Computed values

At the HSE06 level, tetragonal AgInGa4S4Se4 in P-42m (applied [110]–[001] shear of +0.75%) shows a calculated minimum direct band gap of 1.673 eV, a strain energy of 0.082 meV/atom and a shear component of the stress tensor of 0.142 GPa.